Formula	Symmetry	Theory	Remark	E_form [eV/atom]	measured
monoclinic PtPdZn4	C2/m	HSE06 hybrid DFT	doubtful: it includes the strain energy of another functional's geometry	-0.52	-
tetragonal TaWNi12Ga2	I4/mmm	OFR2	doubtful: it includes the strain energy of another functional's geometry	-0.29	-
Na2ScO6I	R-3	r²SCAN+D3(BJ)	-	-1.91	-
tetragonal ZrPd2In	P4/mmm	HSE06 hybrid DFT	doubtful: it includes the strain energy of another functional's geometry	-0.79	-
Nb8Mo6FeNi	Fmmm	DFT (PBEsol)	-	-0.09	-
orthorhombic Hf3RhCo2	Cmmm	MACE-MPA-0 (machine-learned potential)	-	-0.54	-
monoclinic Hf3S2SeTe3	Cm	rVV10	-	-1.14	-
rhombohedral MgNi4P2	R-3m	PET-OMat-S (machine-learned potential)	-	-0.46	-
tetragonal CaSc4Zn5	P4/mmm	mBEEF	doubtful: it includes the strain energy of another functional's geometry	-0.37	-
orthorhombic CaAg2GeS4	I222	r2SCAN meta-GGA	-	-0.84	-
LiCl	F-43m	LAK	doubtful: it includes the strain energy of another functional's geometry	-2.13	LiCl (cubic, Fm-3m): formation enthalpy = -408 kJ/mol, or -2.11 eV/atom
Mg2Cd2S3Se	Amm2	DFT (PBEsol)	-	-0.98	-
orthorhombic Fe3Ni2	Pmna	DFT-LDA	doubtful: it includes the strain energy of another functional's geometry	0.10	-
Pt4BiSb3As4	R3	r2SCAN meta-GGA	-	-0.51	-
monoclinic LuScTaNbO8	P2	r2SCAN meta-GGA	-	-3.48	-
Ba2PbSc4O9	R-3m	r2SCAN meta-GGA	-	-3.27	-